Simulation summary

We ran r²SCAN on Zn substituting for Ga (site 3 of 7) in Ga7P5Sb2 (space group Cm) (1 in 21) (remark: doubtful) and found that its net spin moment of the cell is 0.250 μB and its largest spin moment on one atom is 0.034 μB.